Simulation summary

| formula | space group | system | method | remark | result |
|---|---|---|---|---|---|
| beta-Si3N4 | P63/m | Ge on Si's site next to Si on N's site, charge +2, spin 1/2, on the N site with 3 Si at a mean 1.74 Å, about Cs symmetry | DD-PBE0 on HSE06 geometries | - | net spin on all the Ge atoms 0.29 electrons; net spin on all the N atoms 0.34 electrons; net spin on all the Si atoms 0.37 electrons |
| diamond-cubic Ge | - | complex formed by a substitutional Si dopant and a substitutional S dopant (SiGe–SGe), at the measured lattice, charge +1, spin 1/2, about Cs symmetry | r2SCAN on HSE06 geometries | - | net spin on all the Ge atoms 0.88 electrons; net spin on all the S atoms 0.11 electrons; net spin on all the Si atoms 0.01 electrons |
| rutile GeO2 | P42/mnm | Hg substituting for Ge (HgGe), charge -1, spin 1/2, about D2h symmetry | DD-PBE0 on HSE06 geometries | - | net spin on all the Ge atoms -0.01 electrons; net spin on all the Hg atoms 0.31 electrons; net spin on all the O atoms 0.69 electrons |
| hexagonal La2O3 | P-3m1 | complex formed by Si substituting for La and Ge substituting for La (SiLa–GeLa), charge +1, spin 1/2, about C1 symmetry | PBEsol on HSE06 geometries | this charge is never the stable one | net spin on all the Ge atoms 0.44 electrons; net spin on all the La atoms 0.05 electrons; net spin on all the O atoms 0.51 electrons; net spin on all the Si atoms 0.00 electrons |